DFT results

Within LAK ΔSCF on r2SCAN geometries, a Zn atom (with a share of the trapped electrons; neighbours O at 1.97, 2.09 and 2.10 Å; nearest metal Zn at 2.43 Å; 1.48 Å from the defect) at an O vacancy with one H 2.6 Å away (charge -1; as H on metal; the missing O was bonded to 4 Zn; the metals nearest to the vacant site are Zn at 1.5 Å, Zn at 1.6 Å, Zn at 1.8 Å, Zn at 2.1 Å and Zn at 3.5 Å) in amorphous Ga-Zn oxide (Ga:Zn = 1:2) (remark: not checked against measurements; a learned potential made the glass; metals trap two of the electrons, and in HSE06 such forms are almost never as stable as charge +1; without the cell's charged background, about 0.2 eV higher per unit of positive charge) is found to have a core-level Zn 2p binding-energy shift (relative to its element's mean in the defect-free film) of 0.03 eV.

Within PBEsol ΔSCF on HSE06 geometries, a Zn atom (bonded to 3 O at 1.97 to 2.08 Å and 1 Zn at 2.51 Å; 1.7 Å from the defect's centre; 2.2 Å into the amorphous InGaZn4O7 from the interface) at an O vacancy (charge 0; 1.4 Å into the amorphous InGaZn4O7 from the interface) in a stack of non-crystalline Al2O3 layer over a non-crystalline InGaZn4O7 underlayer (remark: atoms' shifts narrowly missed their lab check; one small model of the interface) is found to have a core-level Zn 2p binding-energy shift (relative to the mean line inside the amorphous InGaZn4O7 without the defect) of 0.05 eV, an initial-state part of the Zn 2p shift (relative to the mean line inside the amorphous InGaZn4O7 without the defect) of 0.71 eV and a final-state (screening) part of the Zn 2p shift (relative to the mean line inside the amorphous InGaZn4O7 without the defect) of -0.66 eV.

Within LAK ΔSCF on r2SCAN geometries, a Zn atom (neighbours O at 1.90, 1.94, 2.02, 2.19 and 2.23 Å; nearest metal In at 2.93 Å) in amorphous In-Ga-Zn-O (In:Ga:Zn = 10:1:1) (defect-free quenched configuration #5) (remark: not checked against measurements; a learned potential made the glass) is found to have a core-level Zn 2p binding-energy shift (relative to its element's mean in the defect-free film) of -0.39 eV.

Within LAK ΔSCF on r2SCAN geometries, a Zn atom (with a share of the trapped electrons; neighbours O at 1.94, 2.00 and 2.03 Å; nearest metal Zn at 2.45 Å; 1.77 Å from the defect) at an O vacancy (charge 0; the missing O was bonded to 4 Zn; nearest metals Zn at 1.6 Å, Zn at 1.8 Å, Zn at 1.8 Å, Zn at 2.9 Å and Zn at 3.1 Å) in amorphous In-Ga-Zn oxide (In:Ga:Zn = 1:3:6) (remark: not checked against measurements; a learned potential made the glass) is found to have a core-level Zn 2p binding-energy shift (relative to its element's mean in the defect-free film) of -0.28 eV.

Within LAK ΔSCF on r2SCAN geometries, a Zn atom (neighbours O at 1.90, 1.93, 1.98 and 2.43 Å; nearest metal Zn at 2.82 Å; 3.81 Å from the defect) at an O vacancy (charge +2; the missing O was bonded to 2 Ga and 1 Zn; nearest metals Ga at 1.4 Å, Zn at 2.2 Å, Ga at 2.5 Å, Zn at 2.7 Å and Zn at 2.8 Å) in amorphous In-Ga-Zn-O (In:Ga:Zn = 2:1:3) (remark: not checked against measurements; a learned potential made the glass; includes a lasting rearrangement of the glass; without the cell's charged background, about 0.2 eV higher per unit of positive charge) is found to have a core-level Zn 2p binding-energy shift (relative to its element's mean in the defect-free film) of 0.52 eV.

Within r2SCAN ΔSCF, a Zn atom (neighbours O at 1.95, 2.09, 2.14 and 2.46 Å; H at 1.67 Å; nearest metal Zn at 2.88 Å; 1.67 Å from the defect) at an O vacancy holding one H (charge +1; as H on metal; the missing O was bonded to 1 Ga and 2 Zn; nearest metals Zn at 1.7 Å, Zn at 2.0 Å, Ga at 2.9 Å, Ga at 3.0 Å and Ga at 3.4 Å) in amorphous oxide of Ga and Zn in the atomic ratio 1:1 (remark: not checked against measurements; a learned potential made the glass; without the cell's charged background, about 0.2 eV higher per unit of positive charge) is found to have a core-level Zn 2p binding-energy shift (relative to its element's mean in the defect-free film) of 0.56 eV.

A Zn atom (bonded to 3 O at 1.99 to 2.12 Å and 1 Zn at 2.48 Å; 2.0 Å from the defect's centre; 7.3 Å into the amorphous In3GaZn2O8 from the other interface) at an O vacancy (charge 0; 6.8 Å into the amorphous In3GaZn2O8 from the interface) in a stack of non-crystalline Al2O3 layer over a non-crystalline In3GaZn2O8 underlayer was studied in PBEsol ΔSCF on HSE06 geometries (remark: atoms' shifts narrowly missed their lab check; one small model of the interface; includes a wider rearrangement of the stack; atoms move off their sites), where its core-level Zn 2p binding-energy shift (relative to the mean line inside the amorphous In3GaZn2O8 without the defect) equals -0.15 eV, its initial-state part of the Zn 2p shift (relative to the mean line inside the amorphous In3GaZn2O8 without the defect) equals 0.57 eV and its final-state (screening) part of the Zn 2p shift (relative to the mean line inside the amorphous In3GaZn2O8 without the defect) equals -0.72 eV.

A Zn atom (with a share of the trapped electrons; neighbours O at 1.86, 1.92 and 1.93 Å; nearest metal Zn at 2.81 Å; 3.41 Å from the defect) at an O vacancy (charge 0; the missing O was bonded to 4 Zn; nearest metals Zn at 1.6 Å, Zn at 1.7 Å, Zn at 1.8 Å, Zn at 2.0 Å and Zn at 3.4 Å) in amorphous In-Zn oxide (In:Zn = 1:5) was studied in HSE06 ΔSCF on r2SCAN geometries (remark: not checked against measurements; a learned potential made the glass), where its core-level Zn 2p binding-energy shift (relative to its element's mean in the defect-free film) equals 0.56 eV.